First-principles data

formula	symmetry	system	method	result
GaAlO2	R-3m	uniaxial strain ∥ [1-100]: +2.4%, transverse dimensions constant	DFT (r2SCAN)	mean NN distance 1.936 Å; shortest Al–neighbor distance in the first coordination shell 1.896 Å; maximum first-shell bond length around aluminum 1.921 Å
Ba2AlTaO6	Fm-3m	uniaxial strain ∥ [001]: +1.5%, transverse dimensions constant	hybrid DFT (HSE06)	calculated bandgap 4.71 eV